{"formula": "interstitial carbon impurity at the 31° asymmetrical (-5 -3 4)/(-3 2 1) boundary in CuAl2 (θ phase)", "case": "ML-potential energy ranking 31 of 95 (1 = lowest energy), solute loading 0.91 atoms per nm²", "xc": "r2SCAN meta-GGA", "remark": "not checked against measurements", "energy change on segregation from the most stable site in bulk CuAl2 (negative for binding) [eV]": 0.19}